DFT results

Crystal; Symmetry; System; Method; Volume [Å³ per atom]
IrPt4Al7; P2/m; at 16 GPa; r2SCAN; 15.6
HfMo3N4; P-3m1; -; PBE; 10.5
ZrTiSe2Te2; P2/m; -; LDA; 24.8
MgPbSSe; R3m; -; PBE; 23.8